First-principles data

| Crystal | Case | Method | Remark | Barrier to jump into a neighbouring Ta vacancy [eV] |
|---|---|---|---|---|
| substitutional Pd on the Ta site in amorphous Ta39Al14N47 | avg. over sites | DFT-r2SCAN | not checked against measurements; a learned potential made the glass; some hops don't start from their lowest state; sites were chosen for an easy hop of the host's atom | 0.63 |
| substitutional Pt on the Ta site in amorphous Ta39Al14N47 | avg. over sites | DFT-r2SCAN | not checked against measurements; a learned potential made the glass; some hops don't start from their lowest state; sites were chosen for an easy hop of the host's atom | 1.16 |